Simulation summary

According to DFT (r2SCAN), Ti7Ru6Os3Sb4 (space group R3m) has a shear modulus of 105 GPa and a Young's modulus of 270 GPa.

According to r²SCAN+rVV10, GaAlSbSe (space group P-3m1) has a bulk modulus of 38 GPa.

According to PBEsol+DMFT at 600 K with a fixed double counting, paramagnetic, Co5Ga4 (space group I4/mmm) (double counting: fixed, bands: pbesol, kelvin: 600) has a paramagnet's gap by DMFT of 0.0 eV, a mass enhancement by DMFT of 2.30, an electronic heat capacity coefficient γ by DMFT, per formula unit of 49.8 mJ/(mol K²), a paramagnet's largest lasting local moment along one axis by DMFT of 0.79 μB and a largest instantaneous local moment along one axis by DMFT of 1.56 μB.

According to DFT (r2SCAN), Hf2Mn4Ga3C3 (space group Cmcm) has a magnetic moment of 0.0 μB/atom.

According to DFT (r2SCAN), Ti4N (space group Cmmm) has a magnetic moment of 0.0 μB/atom.

At the DFT (r2SCAN) level, V2AgAl (space group I4/mmm) shows a volume of 16 Å³/atom.

At the DFT (r2SCAN) level, Sc4ZrN2 (space group I4/mmm) shows a formation energy of -1.2 eV/atom.

According to DFT (r2SCAN), InSi (space group P-1) has a formation energy of 0.0 eV/atom.